Within r2SCAN+rVV10, Fd-3m LiZn(100) on P-4m2 CdZnTe2(100) [zincblende (110)] (remark: this method failed a lab check: work of separation) is found to have a work of separation W_sep of 0.90 J/m2.

Cu2HgGeS4(110) [I-42m] covered by InSb(110) [F-43m] was studied in r2SCAN+rVV10, where its work of separation W_sep equals 0.61 J/m2, its closest atomic contact across the interface equals 2.53 Å and its interface dipole Δ equals -0.94 eV.